Computed values

Crystal  Symmetry  Theory  Result
Ag3RuF7  Cm  DFT-r2SCAN  bulk modulus B_0 42 GPa
ThPt3Si  No. 107  DFT-r2SCAN  number of 3p electrons per silicon atom in filled states 2.7; DOS-weighted average of E − E_F over occupied Si 3p states -4.76 eV
PdAu3Zn6  No. 11  DFT-r2SCAN  mean Bader basin volume V_Bader of Pd 16.9 Å^3; mean Bader basin volume V_Bader of Au 20.2 Å^3; mean Bader basin volume V_Bader of Zn 12.1 Å^3
Li2IrPdN  P4/mmm  DFT-r2SCAN  interband contribution to ε_2 at 3 eV 9.1; interband contribution to ε_2 at 5 eV 3.3
SnSbF5  Pbcm  DFT-HSE06  calculated bandgap energy 5.27 eV
SrLa3Ge8  No. 115  DFT-r2SCAN  avg. Bader charge (Sr) 1.38 e; avg. Bader charge (La) 1.49 e; avg. Bader charge (Ge) -0.73 e
AcIrBeN  No. 129  DFT-r2SCAN  partial DOS of Ac 6d states at E_F per eV and Ac atom 0.051; partial DOS of Ac 5f states at E_F per eV and Ac atom 0.016; partial DOS of Ir 5d states at E_F per eV and Ir atom 0.77; partial DOS of N 2p states at E_F per eV and N atom 0.040
C12H20N4O12P4  P-1  r²SCAN+rVV10  number of 2p electrons per carbon atom in filled states 2.8; centroid of the occupied C 2p PDOS (E_VBM = 0) -4.52 eV; number of 1s electrons per hydrogen atom in filled states 0.6; centroid of the occupied H 1s PDOS (E_VBM = 0) -5.65 eV; number of 3p electrons per phosphorus atom in filled states 1.2; centroid of the occupied P 3p PDOS (E_VBM = 0) -5.20 eV